Simulation summary

r²SCAN run on Mg3Co2Ga in Fd-3m finished: ⟨q_Bader⟩(Mg) = 1.42 e, ⟨q_Bader⟩(Co) = -1.83 e, ⟨q_Bader⟩(Ga) = -0.60 e
r²SCAN run on La2Cu3Zn in Fmmm finished: plasma energy = 4.54 eV, square root of the mean-square Fermi velocity = 5.36 ×10⁵ m/s, resistivity–mean free path product (ρλ) = 13.6 ×10⁻¹⁶ Ω m², minimum plasma frequency = 3.97 eV, maximum plasma energy ħω_p = 4.82 eV, product of bulk resistivity and mean free path (ρ0λ) along the optimal axis = 12.3 ×10⁻¹⁶ Ω m²
r²SCAN run on Fe2CoPt8 in C2/m finished: nearest-neighbour bond length d(Fe–Pt) = 2.64 angstrom, nearest-neighbour bond length d(Co–Pt) = 2.69 angstrom
r²SCAN run on CaMg3Ga in P21/m finished: plasma energy = 3.98 eV, square root of the mean-square Fermi velocity = 5.82 ×10⁵ m/s, resistivity–mean free path product (ρλ) = 19.5 ×10⁻¹⁶ Ω m², minimum plasma frequency = 3.50 eV, maximum plasma energy ħω_p = 4.53 eV, product of bulk resistivity and mean free path (ρ0λ) along the optimal axis = 15.9 ×10⁻¹⁶ Ω m²